HSE06 ΔSCF on r2SCAN+rVV10 geometries run on hydroxyl-covered monoclinic HfO2(-111) with OH densities of 2.3 nm⁻² (terminal) and 2.3 nm⁻² (bridging), Si atom (bonded to 2 N and 2 C) of intact adsorbed SiMe2(NMe2)2, adsorbed at a surface density of 0.76 × 10¹⁴ per cm² (remark: its lab check passed, but had no case like this) finished: core-level Si 2p3/2 binding energy (from the vacuum level of the adsorbate-free surface, calibrated to one measured line) = 106.30 eV
r2SCAN ΔSCF on r2SCAN+rVV10 geometries run on Si(100)-p(2×2) (clean, buckled dimers), surface Si atom (bonded to 3 Si, and to Si of the adsorbate; 0.3 Å below the adsorbate-free surface's top heavy atom) beside reacted SiH3(NEt2) (split into SiH3 (on Si) and C4H10N (on Si)), adsorbed at a surface density of 0.85 × 10¹⁴ per cm² (remark: its lab check passed, but had no case like this; other products may be lower) finished: core-level Si 2p3/2 binding energy (from the vacuum level of the adsorbate-free surface, calibrated to one measured line) = 104.06 eV, core-level Si 2p3/2 binding-energy shift (relative to the substrate's own line) = -0.19 eV, initial-state part of the Si 2p3/2 shift (relative to the substrate's own line) = -0.30 eV, final-state (screening) part of the Si 2p3/2 shift (relative to the substrate's own line) = 0.11 eV
HSE06 ΔSCF on r2SCAN+rVV10 geometries run on amorphous Si3N4 bearing 4.3 NH2 groups and 4.3 NH groups per square nanometer, surface Si atom (bonded to H and 3 N; 2.2 Å below the adsorbate-free surface's top heavy atom) beside reacted SiHMe3 (split into C3H9Si (on N) and H (on Si)), adsorbed at a surface density of 0.86 × 10¹⁴ per cm² (remark: its lab check passed, but had no case like this; one small patch, and a learned potential made the glass; the surface is metastable, as it has a lower form; other products may be lower) finished: core-level Si 2p3/2 binding energy (from the vacuum level of the adsorbate-free surface, calibrated to one measured line) = 104.73 eV, core-level Si 2p3/2 binding-energy shift (relative to the substrate's own line) = -0.54 eV
r2SCAN ΔSCF on r2SCAN+rVV10 geometries run on pristine NiSi(010) in the Pnma setting with b as the smallest lattice parameter, surface Si atom (bonded to 4 Ni and Si, and to C of the adsorbate; 0.2 Å above the adsorbate-free surface's top heavy atom) beside reacted AlMe2Cl (split into CH3AlCl (on Ni and Si) and CH3 (on Si)), adsorbed at a surface density of 0.89 × 10¹⁴ per cm² (remark: its lab check passed, but had no case like this; the thin slab distorts; the surface is metastable, as it has a lower form; other products may be lower) finished: core-level Si 2p3/2 binding energy (from the Fermi level, calibrated to one measured line) = 99.23 eV, core-level Si 2p3/2 binding-energy shift (relative to the substrate's own line) = -0.33 eV, initial-state part of the Si 2p3/2 shift (relative to the substrate's own line) = -0.44 eV, final-state (screening) part of the Si 2p3/2 shift (relative to the substrate's own line) = 0.11 eV
r2SCAN ΔSCF on r2SCAN+rVV10 geometries run on clean Si-Co-Si trilayer-terminated CoSi2(111), Si atom (in SiH3; bonded to 3 H, and to Co of the surface) of reacted SiH4 (split into SiH3 (on Co) and H (on Co and Si)), adsorbed at a surface density of 0.91 × 10¹⁴ per cm² (remark: its lab check passed, but had no case like this; other products may be lower) finished: core-level Si 2p3/2 binding energy (from the Fermi level, calibrated to one measured line) = 99.12 eV, core-level Si 2p3/2 binding-energy shift (relative to the substrate's own line) = -0.27 eV, initial-state part of the Si 2p3/2 shift (relative to the substrate's own line) = -1.04 eV, final-state (screening) part of the Si 2p3/2 shift (relative to the substrate's own line) = 0.77 eV
HSE06 ΔSCF on r2SCAN+rVV10 geometries run on amorphous SiO2 surface with Si-CH3 species at an areal density of 4.1 nm⁻², surface Si atom (bonded to 2 O and C, and to Cl of the adsorbate; 1.9 Å below the adsorbate-free surface's top heavy atom) beside reacted atomic Cl (bonded to the surface, from which CH3 came loose), adsorbed at a surface density of 0.69 × 10¹⁴ per cm² (remark: its lab check passed, but had no case like this; one small patch, and a learned potential made the glass; other products may be lower) finished: core-level Si 2p3/2 binding energy (from the vacuum level of the adsorbate-free surface, calibrated to one measured line) = 107.59 eV, core-level Si 2p3/2 binding-energy shift (relative to the substrate's own line) = -0.52 eV
r2SCAN ΔSCF on r2SCAN+rVV10 geometries run on bare Co(0001), Si atom (in C2H6Si; bonded to 2 C, and to 2 Co of the surface) of the adsorbed product of the step SiMe3* → SiMe2* + Me* (earlier: SiMe3(NMe2) dissociates at its bond to NMe2), coverage 1.19 per nm² (remark: its lab check passed, but had no case like this; the product may have lower forms) finished: core-level Si 2p3/2 binding energy (from the Fermi level, calibrated to one measured line) = 99.07 eV
RPBE ΔSCF on r2SCAN+rVV10 geometries run on bare Mo(110), Si atom (bonded to 4 Mo of the surface) of reacted SiH2I2 (split into Si (on Mo), 2 × H (on Mo) and 2 × I (on Mo)), coverage 0.89 per nm² (remark: its lab check passed, but had no case like this; other products may be lower) finished: core-level Si 2p3/2 binding energy (from the Fermi level, calibrated to one measured line) = 98.26 eV
HSE06 ΔSCF on r2SCAN+rVV10 geometries run on gaseous chlorosilane (SiH3Cl), Si atom (bonded to 3 H and Cl), free molecule finished: core-level Si 2p3/2 binding energy (from the vacuum level, calibrated to one measured line) = 108.06 eV, core-level Si 2p3/2 binding-energy shift (relative to Si bonded to 4 H in gaseous SiH4) = 0.96 eV